With harmonic transition-state theory on optB88-vdW//rev-vdW-DF2, we obtain for the loss of one H atom from adsorbed CH3CH2NHCH3 to the Ru(0001) surface, leaving CH3CHNHCH3* and H* (remark: the same calculation in rev-vdW-DF2 missed its lab check on barriers) a log10 k_fwd (s⁻¹) at 200 °C of 7.1, a log10 k_fwd (s⁻¹) at 300 °C of 8.1, a log10 k_fwd (s⁻¹) at 400 °C of 8.8, a log10 of the reverse rate coefficient in s⁻¹ per surface site at 300 °C, for unit coverages of the reacting species of 5.6 and a log10 γ at 300 °C, γ = reaction probability per gas-surface collision of 0.0.
With harmonic transition-state theory on RPBE//rev-vdW-DF2, we obtain for the surface reaction C5H4(C2H5)* → cyclo[C(CHCH3)CHCHCHCH]* + H* on the (110) facet of Mo a log10 k_fwd (s⁻¹) at 200 °C of 10.3, a log10 k_fwd (s⁻¹) at 300 °C of 10.8, a log10 k_fwd (s⁻¹) at 400 °C of 11.1 and a log10 of the reverse rate coefficient in s⁻¹ per surface site at 300 °C, for unit coverages of the reacting species of 7.8.